Crystal & Space group & System & Method & Remark & Result & experiment \\
\hline
CdAlBSnO$_{6}$ & #146 & - & GGA-PBEsol & - & effective mass of electrons 0.36 m₀ & - \\
Ga$_{8}$N$_{3}$As$_{4}$Sb & #156 & - & HSE06 hybrid DFT & - & calculated bandgap 0.0 eV & - \\
CoMnVS$_{4}$ & #8 & moments aligned ↑↑↓ & HSEsol & doubtful: it includes the strain energy of another functional's geometry & relative total energy (ferromagnetic start = 0) 274.9 meV per Mn atom & - \\
Ag$_{5}$Li$_{3}$ & #123 & at 9 GPa & WC & - & near-Fermi-level density of states (DOS, window half-width ≈ 0.2 eV) 0.316 states/eV per atom & - \\
WTa$_{2}$S$_{2}$Te$_{4}$ & #156 & - & r2SCAN meta-GGA & - & near-Fermi-level density of states (DOS, window half-width ≈ 0.2 eV) 0.848 states/eV per atom & - \\
PtAuPb$_{2}$ & #51 & - & MS2 & doubtful: it includes the strain energy of another functional's geometry & ΔH$_{f}$ -0.1 eV/atom & - \\
rhombohedral Se & #148 & at 3 GPa & HSE06+D3 & - & lattice parameter c 4.189 Å; ρ$_{calc}$ 5.440 g/cm³; volumetric change -18.66 % & Se (rhombohedral Se6, R-3) at ambient pressure: density = 4.71 g/cm³; Se (rhombohedral, R-3) at ambient pressure: a = 11.36, c = 4.43 Å \\
ordered Mg$_{0.5}$Cd$_{0.25}$Zn$_{0.25}$O & #6 & - & r2SCAN meta-GGA & doubtful: it includes the strain energy of another functional's geometry & ΔH$_{f}$ -2.2 eV/atom & - \\